Computed values

With HSE06, we obtain for S on O's site next to a vacancy of O in monoclinic HfO2 (P21/c) (in its lowest form at each charge) (remark: the supercell may bias an open shell's anisotropy; not checked against measurements) a strain derivative of the defect formation energy, dE_f/dε, for biaxial tension in the (001) plane, q = +1, E_F at the VBM of -189 meV/% and a strain sensitivity of the charged-state formation energy at the VBM, q = +1, uniaxial tensile stress along [100], signed per unit tensile strain of -17 meV/%.